crystal  space group  case  theory  ionization energy [eV]
Na2ZrGe2O7  P-1  (011) surface, ending in O over Zr, from the bulk band edges  DFT (r2SCAN)  6.12
TiOCl  Pmmn  (001) surface, ending in Cl over Ti, from the bulk band edges  hybrid DFT (HSE06)  6.61
MnSc2S4  Fd-3m  (111) face, terminated by half a layer of Sc over Mn and 3 S, from the bulk band edges  hybrid DFT (HSE06)  5.66
RbMnCl3  Pm-3m  (100) face, terminated by half a layer of RbCl over MnCl2, from the bulk band edges  r2SCAN+U  6.34